DFT results

According to DFT-PBEsol, the Li₂CaSiO₄(100) surface (I-42m) (5.0 Å film) has an ionization potential (IP) of 6.6 eV.